First-principles data

With PBEsol on HSE06 geometries, we obtain for a K_Ga center in gallium nitride (GaN) (charge 0, spin 1, about Cs symmetry, nucleus: Ga with 4 N at 1.92 to 1.96 Å, 1.96 Å from the atom with the most spin, mean of 2 alike) a CQ(⁶⁹Ga) of 14.4 MHz and a spin-up minus spin-down electron count in the atom's Voronoi cell of -0.001 electrons.